r²SCAN run on Hf3Ti3CoTe2 (P-62m) finished: nearest-neighbour Hf–Co distance = 2.51 Å, nearest-neighbour Ti–Te distance = 2.88 Å
r2SCAN+rVV10 run on K2InTe2 (Cmc21, no. 36) finished: ε″ (interband, 3 eV) = 4.0, ε″ (interband, 5 eV) = 6.4
r²SCAN run on RhPdZnSn (I-4m2, no. 119) finished: E_f = -0.5 eV per atom
r²SCAN run on LaNi5P3 (Cmcm, no. 63) finished: La 5d projected DOS at the Fermi level (states/eV per La atom) = 0.66, La 4f projected DOS at the Fermi level (states/eV per La atom) = 0.12, Ni 3d projected DOS at the Fermi level (states/eV per Ni atom) = 0.70, P 3p projected DOS at the Fermi level (states/eV per P atom) = 0.37
r2SCAN+rVV10 run on C6H4Br2 (P21/c, no. 14) finished: bulk modulus B_0 = 11 GPa
r²SCAN run on AgAuZn (P63/mmc, no. 194) finished: DOS at the Fermi level = 0.27 per eV per atom
HSE06 run on tetrapotassium pyrophosphate (P63/mmc, no. 194) finished: computed smallest valence-to-conduction band separation at the same k-point = 5.43 eV, computed E_g^SOC = 5.43 eV
r2SCAN+rVV10 run on LaAuBi2 (I4/mmm) finished: DOS at the Fermi level = 0.40 per eV per atom
r2SCAN+rVV10 run on CsNaPtSb2 (Cmcm) finished: m_h* (∥ c) = 0.25 m0, m*_h,b = 3.3 m0, hole mass along the a-axis = 6.1 m0
HSE06 run on PtTi3Se6 (R-3, no. 148) finished: computed E_g^SOC = 0.00 eV
r²SCAN run on NiRhAs4 (P21/c, no. 14) finished: ε″ (interband, 3 eV) = 19, ε″ (interband, 5 eV) = 9.8
r²SCAN run on Ca4PtCu3 (Pmm2) finished: C11 = 66.3 GPa, C12 = 34.0 GPa, C13 = 30.8 GPa, C22 = 78.5 GPa, C23 = 34.8 GPa, C33 = 70.5 GPa
r²SCAN run on CaAu5 (F-43m) finished: ε″ (interband, 0.5 eV) = 89, ε″ (interband, 0.75 eV) = 28, ε″ (interband, 1 eV) = 22, ε″ (interband, 1.25 eV) = 24, ε″ (interband, 1.5 eV) = 39, ε″ (interband, 2 eV) = 16
r²SCAN run on WMoB2 (I41md) finished: C11 = 589 GPa, C12 = 224 GPa, C13 = 218 GPa, C33 = 597 GPa, C44 = 236 GPa, C66 = 265 GPa
r2SCAN+U shifted to the HSE06 gap run on Ag2UBr6 (R-3, no. 148) finished: refractive index for 589 nm light polarised normal to the c axis = 2.04, n (E ∥ c, λ = 589 nm) = 2.10
r²SCAN run on Sr4Au2Zn (R-3m, no. 166) finished: average Bader volume of Sr = 24.7 Å^3, average Bader volume of Au = 51.8 Å^3, average Bader volume of Zn = 33.2 Å^3
r2SCAN shifted to the HSE06 gap run on ErTmO2(CN2) (P3m1, no. 156) finished: refractive index for 589 nm light polarised normal to the c axis = 1.85, n (E ∥ c, λ = 589 nm) = 2.22
r2SCAN+rVV10 run on MgI2·2H2O (C2/m, no. 12) finished: electron band mass = 0.31 m0
r²SCAN run on GdAl3(BO3)4 (R32) finished: average Bader volume of Gd = 14.1 Å^3, average Bader volume of Al = 3.2 Å^3, average Bader volume of B = 1.4 Å^3, average Bader volume of O = 12.7 Å^3
r2SCAN+rVV10 run on C16H16I2O14Zn2 (C2) finished: energy separation ΔE to the next valence band = 0.09 eV
r²SCAN run on Sr5Rh2Ag2 (Cmce, no. 64) finished: principal component of the electric field gradient at the rhodium site = 0.91 ×10²¹ V/m², EFG asymmetry parameter η at the Rh site = 0.25, principal component of the electric field gradient at the silver site = -2.55 ×10²¹ V/m², EFG asymmetry parameter η at the Ag site = 0.06
r2SCAN shifted to the HSE06 gap run on grossite (CA2) finished: n(0) = 1.60, electronic part of the relative permittivity (ε_el) = 2.57, refractive index at 589 nm = 1.62, Δn (long-wavelength limit) = 0.021, refractive-index anisotropy at 589 nm = 0.022, Abbe number V_d = 65 [experiment: refractive index 1.64 (single crystal, approximate, 0.4% Nd), size of the birefringence 0.035 (monoclinic, single crystal, at 589 nm)]
r2SCAN+rVV10 run on Sr6Se5 (C2/m, no. 12) finished: electron effective mass m_n* (density of states) = 1.3 m0, conduction-band effective DOS at 300 K = 3.6e+19 per cm³, energy distance from the lowest conduction band to the next = 0.44 eV, effective mass of holes = 3.6 m0, hole DOS effective mass = 8.3 m0, N_v at 300 K = 6e+20 per cm³
r²SCAN run on BaSrAuGeSi2 (Fmmm, no. 69) finished: mean atomic volume = 25 Å3/atom
HSE06 run on In4CrBr7 (C2/m, no. 12) finished: computed VBM–CBM gap = 0.0 eV
r²SCAN run on Mg8Pd2In3 (Cmmm, no. 65) finished: ε″ (interband, 3 eV) = 8.2, ε″ (interband, 5 eV) = 2.3
r²SCAN run on Ba3BiRuIrO9 (Cc) finished: net magnetic moment μ = 0.0 μB per atom
r²SCAN run on BaAg2Ta2O7 (I4/mmm, no. 139) finished: energy separation ΔE to the next valence band = 0.17 eV
r2SCAN with spin–orbit coupling run on C10H15NO (P21, no. 4) finished: r2SCAN+SOC band gap = 4.88 eV
r²SCAN run on Sc2HfTiAs4 (P2/m, no. 10) finished: DOS at the Fermi level = 0.35 per eV per atom
r2SCAN with spin–orbit coupling run on Rb2Bi(IO3)5 (Aem2, no. 39) finished: energy separation of the spin-split valence bands = 0.00 meV, spin-orbit-induced spin splitting in the conduction band = 46 meV, spin-splitting parameter α of the conduction band = 0.26 eV Å
r²SCAN run on YAu2Sn2 (P21/m, no. 11) finished: mean atomic volume = 24 Å3/atom